We ran r²SCAN with HSE06 band edges on HfC on 3C-SiC(110) (remark: this method failed its lab check) and found that its electron barrier is 0.15 eV and its hole barrier is 2.07 eV.